PBEsol gives the (100) surface of Ti2Ta5 (space group I4/mmm) (4.9 Å film) a density of states within about 0.2 eV of the Fermi level of 1.059 states/eV per atom.